Calculated properties

RbBaScSi3O9 [No. 14], phosphorus atom occupying a silicon lattice site, site 4e at 0.37 0.74 0.06; HSE06; transition level ε(+/−) measured from the VBM 5.30 eV; transition level ε(+/−) measured down from the CBM 1.20 eV
Ca9CdO10 [No. 12], cobalt atom occupying a cadmium lattice site; HSE06 (remark: further charges may be stable); transition level ε(2+/+) measured from the VBM 0.31 eV; transition level ε(2+/+) measured down from the CBM 4.78 eV; transition level ε(+/0) measured from the VBM 1.13 eV; transition level ε(+/0) measured down from the CBM 3.96 eV; transition level ε(0/−) measured from the VBM 4.01 eV; transition level ε(0/−) measured down from the CBM 1.08 eV
Ag2BiSbSe4 [No. 74], antimony monovacancy, in the growth that favours it most; r2SCAN with HSE06 band edges; E_form at the VBM (q = 0) 0.36 eV; E_form at the VBM (q = -1) 0.36 eV; E_form at the VBM (q = -2) 0.37 eV; E_form at the VBM (q = -3) 0.38 eV
Ta2PtSe7(401) slab [No. 12], terminated by a half layer of Se, with a half layer of Se, Se, a half layer of Se, a half layer of Se and Ta4Pt2 beneath; r2SCAN+rVV10; mean tensile surface stress (τ11 + τ22)/2 0.1 N/m